Simulation summary

SnSi5C6 (#146), +0.8% biaxial strain in the (0001) plane by DFT (PBEsol) => atomic volume 11.3 A^3/atom